First-principles data

SevenNet-l3i5 (machine-learned potential) predicts that Ta2MoOs (Fm-3m) (-1.5% biaxial strain in the (001) plane) has a frequency of the lowest Γ-point optical mode (negative values denote imaginary frequencies) of 107.8 cm⁻¹.

PBE predicts that LaTiAl2O6 (R32, No. 155) has a frequency of the lowest Γ-point optical mode (negative values denote imaginary frequencies) of -210.9 cm⁻¹.

PBEsol gives BaCaMg4As4 (P2/m, No. 10) a frequency of the lowest Γ-point optical mode (negative values denote imaginary frequencies) of 84.65 cm⁻¹.

MACE-MPA-0 (machine-learned potential) predicts that Hf2SnSiO8 (Cmm2, No. 35) has a frequency of the lowest Γ-point optical mode (negative values denote imaginary frequencies) of 99.75 cm⁻¹.